Computed values

Calculations on Sc₃CrO₆ (scandium chromium oxide) (R-3) with Boltzmann equation in r2SCAN yield a relative coherence contribution to the lattice thermal conductivity at room temperature (BTE, r2SCAN) of 3.71 % and a r2SCAN Boltzmann-equation mean phonon linewidth relative to frequency at room temperature of 0.94 %.
Calculations on Mo₂O₃ (molybdenum oxide) (R-3c) with Boltzmann equation in r2SCAN+rVV10 yield a relative coherence contribution to the lattice thermal conductivity at room temperature (BTE, r2SCAN) of 0.47 % and a r2SCAN Boltzmann-equation mean phonon linewidth relative to frequency at room temperature of 0.45 %.
With Boltzmann equation in r2SCAN, we obtain for Cu2HgSnTeS3 (Cm) a relative coherence contribution to the lattice thermal conductivity at room temperature (BTE, r2SCAN) of 5.55 % and a r2SCAN average phonon linewidth-to-frequency ratio at room temperature of 3.8 %.
With Boltzmann equation in r2SCAN, we obtain for Li₅TaO₅ (lithium tantalum oxide) (C2/m) a relative coherence contribution to the lattice thermal conductivity at room temperature (BTE, r2SCAN) of 12.62 %, a r2SCAN Boltzmann-transport lattice thermal conductivity anisotropy (highest/lowest direction) at room temperature of 2.14, a minimum principal component of κ_ph(300 K) from the BTE at the r²SCAN level of 3.66 W/mK, a r2SCAN Boltzmann-equation mean phonon linewidth relative to frequency at room temperature of 4.67 % and an avg. lattice thermal conductivity (LTC) at room temperature with the r2SCAN meta-GGA of 5.11 W/mK.
Calculations on CdI2-type SiS₂ (P-3m1) with Boltzmann equation in r2SCAN+rVV10 yield a relative coherence contribution to the lattice thermal conductivity at room temperature (BTE, r2SCAN) of 1.00 %, a r2SCAN Boltzmann-transport lattice thermal conductivity anisotropy (highest/lowest direction) at room temperature of 12.25, a minimum principal component of κ_ph(300 K) from the BTE at the r²SCAN level of 2.90 W/mK, a r2SCAN Boltzmann-equation mean phonon linewidth relative to frequency at room temperature of 1.00 % and an average lattice thermal conductivity at room temperature from the Boltzmann transport equation with r2SCAN of 24.65 W/mK.
Calculations on ordered InSe₀.₇₅S₀.₂₅ (P6₃mc) with Boltzmann equation in r2SCAN+rVV10 yield a relative coherence contribution to the lattice thermal conductivity at room temperature (BTE, r2SCAN) of 1.00 %, a r2SCAN Boltzmann-transport lattice thermal conductivity anisotropy (highest/lowest direction) at room temperature of 13.12, a minimum principal component of κ_ph(300 K) from the BTE at the r²SCAN level of 0.85 W/mK, a r2SCAN Boltzmann-equation mean phonon linewidth relative to frequency at room temperature of 0.80 % and an average lattice thermal conductivity at room temperature from the Boltzmann transport equation with r2SCAN of 7.68 W/mK.
With Boltzmann equation in r2SCAN, we obtain for Mg₂BN₂Br (C2/c) a relative coherence contribution to the lattice thermal conductivity at room temperature (BTE, r2SCAN) of 6.41 %, a r2SCAN Boltzmann-transport lattice thermal conductivity anisotropy (highest/lowest direction) at room temperature of 1.18, a minimum principal component of κ_ph(300 K) from the BTE at the r²SCAN level of 4.05 W/mK, a r2SCAN Boltzmann-equation mean phonon linewidth relative to frequency at room temperature of 1.95 %, an average lattice thermal conductivity at room temperature from the Boltzmann transport equation with r2SCAN of 4.41 W/mK and an average lattice thermal conductivity at room temperature for a grain size of 20 nm (r2SCAN) of 2.66 W/mK.
Calculations on InAl₂N₃ (indium aluminum nitride) (Cmc2₁) with Boltzmann equation in r2SCAN yield a relative coherence contribution to the lattice thermal conductivity at room temperature (BTE, r2SCAN) of 0.00 %, a r2SCAN Boltzmann-transport lattice thermal conductivity anisotropy (highest/lowest direction) at room temperature of 1.07, a minimum principal component of κ_ph(300 K) from the BTE at the r²SCAN level of 60.91 W/mK, a r2SCAN average phonon linewidth-to-frequency ratio at room temperature of 0.4 % and an average lattice thermal conductivity at room temperature from the Boltzmann transport equation with r2SCAN of 63.72 W/mK.